{"compound": "Fe65B35 metallic glass (at.%)", "method": "DFT-r2SCAN", "remark": "a learned potential made the glass", "mass density [g/cm3]": 7.034, "average atomic coordination": 11.8, "mean bond length [Å]": 2.376, "ΔEf [eV atom⁻¹]": -0.0443}
{"compound": "a-(In2O3)0.46(SnO2)0.336(SiO2)0.117(WO3)0.088", "method": "DFT-r2SCAN", "remark": "a learned potential made the glass", "ε(0)": 13.7}